Relaxed structures from a DFT study of the reaction MoO2F2* → MoOF2* + O* on Mo(110) precovered with 10.7 O per nm²

They can include metastable forms and reference structures, such as a clean host or a free molecule. Learned potentials proposed many of the starting structures, and made any amorphous part.

A slab (Mo64O12), relaxed in rev-vdW-DF2 with the first 32 atoms held:
76
Lattice="10.9074 0 0 -3.6358 10.2836 0 0 0 22.5" pbc="T T F"
Mo 0 0 6
Mo 2.727 0 6
Mo 5.454 0 6
Mo 8.181 0 6
Mo -0.909 2.571 6
Mo 1.818 2.571 6
Mo 4.545 2.571 6
Mo 7.272 2.571 6
Mo -1.818 5.142 6
Mo 0.909 5.142 6
Mo 3.636 5.142 6
Mo 6.363 5.142 6
Mo -2.727 7.713 6
Mo 0 7.713 6
Mo 2.727 7.713 6
Mo 5.454 7.713 6
Mo 0.909 1.285 8.226
Mo 3.636 1.285 8.226
Mo 6.363 1.285 8.226
Mo 9.089 1.285 8.226
Mo 0 3.856 8.226
Mo 2.727 3.856 8.226
Mo 5.454 3.856 8.226
Mo 8.181 3.856 8.226
Mo -0.909 6.427 8.226
Mo 1.818 6.427 8.226
Mo 4.545 6.427 8.226
Mo 7.272 6.427 8.226
Mo -1.818 8.998 8.226
Mo 0.909 8.998 8.226
Mo 3.636 8.998 8.226
Mo 6.363 8.998 8.226
Mo 6.389 5.127 10.414
Mo 3.66 5.157 10.443
Mo 2.674 7.715 10.429
Mo 1.871 10.279 10.446
Mo -0.834 2.574 10.462
Mo 1.905 2.585 10.464
Mo 4.632 2.583 10.464
Mo 7.348 2.567 10.463
Mo -1.813 5.13 10.453
Mo 0.925 5.149 10.467
Mo -0.036 7.712 10.482
Mo 5.406 7.715 10.484
Mo 8.142 7.712 10.544
Mo -3.587 10.251 10.514
Mo -0.857 10.253 10.502
Mo 4.584 10.266 10.466
Mo 4.453 6.357 12.529
Mo 1.8 6.298 12.634
Mo 7.164 6.348 12.646
Mo 1.295 1.324 12.664
Mo 4.052 1.252 12.66
Mo 6.761 1.281 12.669
Mo 9.467 1.332 12.667
Mo 0.122 3.799 12.736
Mo 2.867 3.783 12.678
Mo 5.544 3.835 12.681
Mo 8.27 3.835 12.731
Mo -0.96 6.294 12.679
Mo 3.234 8.903 12.683
Mo 0.475 8.895 12.814
Mo 5.896 8.983 12.833
Mo -2.284 9.009 13.001
O -0.033 0.128 13.75
O 2.679 0.127 13.743
O 1.807 10.17 13.661
O 4.503 10.228 13.69
O 1.513 2.925 13.916
O 4.202 2.887 13.873
O 6.862 2.896 13.888
O 9.634 2.906 13.935
O 0.468 5.485 13.876
O 8.475 5.491 13.889
O -0.863 7.908 13.896
O 7.177 7.906 13.906
